r²SCAN predicts that the monoclinic ordered InGaS0.5Te2.5 (010) surface (space group Cm) (8.3-Å-thick slab) has a specific surface energy of 0.26 J/m².
PET-OMAD-S (machine-learned potential) gives the monoclinic In2Mg (010) surface (space group Cm) (10.0-Å-thick slab) a specific surface energy of 0.55 J/m².
r2SCAN+rVV10 gives the monoclinic Hf6N5 (110) surface (space group C2/m) (9.1-Å-thick slab) (remark: doubtful: it includes the strain energy of another functional's geometry) a specific surface energy of 2.70 J/m².
PET-MAD-S 1.6 (machine-learned potential) gives the tetragonal SnCu2Sc2 (101) surface (space group P4/mbm) (4.7-Å-thick slab) a specific surface energy of 1.54 J/m².
HSE06 gives the tetragonal Pd5MnMg4 (110) surface (space group P4/mmm) (6.4-Å-thick slab) (remark: not the ground state; doubtful: it includes the strain energy of another functional's geometry) a specific surface energy of 1.20 J/m².
HSE12 gives the (110) surface of ScPdIn2 (space group C2/m) (9.0 Å film) (remark: doubtful: it includes the strain energy of another functional's geometry) a specific surface energy of 1.09 J/m².
PBEsol predicts that the alpha-cristobalite silica (101) surface (4.1-Å-thick slab) has a specific surface energy of 0.53 J/m². In experiments on SiO2 (phase not stated), the mean surface energy is 0.2577 J/m² (powder, filler surface in air, sum of dispersion and polar components, gravimetric wetting measurement).
HSE06 predicts that the cubic Ba2PoMnO6 (110) surface (space group Fm-3m) (5.8-Å-thick slab) (remark: not the ground state; doubtful: it includes the strain energy of another functional's geometry) has a specific surface energy of 0.77 J/m².
r²SCAN predicts that the mitrofanovite Pt3Te4 (11-20) surface (6.0-Å-thick slab) has a specific surface energy of 0.93 J/m².
PBEsol gives the orthorhombic V3Ti (001) surface (space group Cmcm) (8.4-Å-thick slab) a specific surface energy of 2.34 J/m².
PBEsol predicts that the tetragonal NiRhP (100) surface (space group P4/nmm) (6.9-Å-thick slab) has a specific surface energy of 2.01 J/m².
mBEEF gives the orthorhombic IrLaCa2 (100) surface (space group Pnma) (3.8-Å-thick slab) (remark: doubtful: it includes the strain energy of another functional's geometry) a specific surface energy of 0.58 J/m².